With HSE06 on r2SCAN geometries, we obtain for InGaZnO4:Ti (R3m, 11.1% substitution on the Zn site, [Ti] = 1.4×10²¹ cm⁻³) (crystalline, Ga and Zn in distinct layers, ordered neutral dopants, lattice constants fixed at pristine r2SCAN values, SOC neglected) (remark: not checked against measurements) a mean energy of the lowest majority-spin Ti d level in the conduction band (above the valence band edge) of 3.30 eV, a bottom of the lowest majority-spin Ti d level in the conduction band (above the valence band edge) of 3.29 eV, a top of the lowest majority-spin Ti d level in the conduction band (above the valence band edge) of 3.31 eV, a filling fraction of the lowest majority-spin Ti d level resonant with the conduction band of 100 % and a share on Ti of the lowest majority-spin Ti d level in the conduction band of 84 %.